formula; system; method; nearest-neighbour distance from the molecule's C to surface Zr [Å]; net Bader charge of the adsorbed molecule [e]
hydroxylated monoclinic ZrO2(-111), with 4.5 bridging OH per nm²; Mo(C6H6)2 adsorbed, 1.33 nm² cell; r²SCAN+rVV10; 2.95; 0.02